First-principles data

formula; space group; functional; calculated band gap [eV]
tetragonal BeSnF4; P4/n, no. 85; DFT-HSE06; 5.7